Simulation summary

Si vacancy near the interface of SiO2 on Si(001) under 1.5% biaxial compression, 2.1 Å from interface 1 into the Si, bonded to 4 Si atoms
functional: HSE
remark: one site in one model; this method missed its lab check
charge transition level above the Si VBM for +1 → 0, at the fixed geometry of the initial charge state: 0.69 eV
structural relaxation energy after vertical charging, q = +1 to q = 0: 0.32 eV
charge transition level above the Si VBM for 0 → +1, at the fixed geometry of the initial charge state: 0.09 eV
structural relaxation energy after vertical charging, q = 0 to q = +1: 0.28 eV
ΔQ (+1/0): 2.7 amu^½ Å